DFT results

Within DFT-PBEsol, a (111) film of TiAl3 (about 11 Å thick, with Ir for the outermost Al) is found to have an electronic density of states near the Fermi level (within about 0.2 eV) of 0.736 states/eV per atom.